Computed values

Task: estimate the AM05 result for rhombohedral Hf2BO (No. 166).
Answer: DOS within ~0.4 eV of E_F 0.289 states/eV per atom

Q: What does WC give for a v_Cd[0] center (3-fold site) in rhombohedral Cd4RbAs3 (No. 166) (32-atom cell)?
A: The DOS within ~0.4 eV of E_F is 0.231 states/eV per atom.